First-principles data

Mo3N5 [Cmcm] | r2SCAN+rVV10 | crystal density: 6.25 g/cm3 | energy above the convex hull of competing phases: 223 meV per atom | energy of cohesion: 5.58 eV/atom | DOS at E_F: 0.27 per eV per atom